At the r2SCAN ΔSCF level, an O atom (neighbours Ga at 1.82 Å (which has 4 O), Ga at 1.94 Å (5 O), Ga at 1.96 Å (5 O); 2.17 Å from the defect) at an O vacancy (charge +2; the missing O was bonded to 2 In and 1 Ga; nearest metals Ga at 2.1 Å, In at 2.2 Å, In at 2.4 Å, Ga at 2.9 Å and Ga at 3.4 Å) in amorphous In-Ga-O with In:Ga = 1:2 (remark: not checked against measurements; a learned potential made the glass; without the cell's charged background, about 0.2 eV higher per unit of positive charge) shows an O 1s core-level shift (CLS) from the mean O binding energy in the pristine film of 0.30 eV.

At the PBE0-D3(BJ) on r2SCAN+rVV10 geometries level, the reaction Ta-N + CH3OH → Ta-OCH3 + H-N of one molecule with one Ta-N bond in Ta₃N₅ glass (at one 2.2 Å bond picked as typical, with the attacked Ta bonded to 6 N, and the leaving N to 4 Ta at angles of 97°, 112° and 122° to the bond) (remark: the same calculation in r2SCAN+rVV10 missed its lab check on reaction energies; a learned potential made the glass; other bonds change too; the search is unsure in glasses with a metal; the molecule splits at another bond first) shows an energy of the product minus that of the free molecule plus the empty glass of 3.42 eV.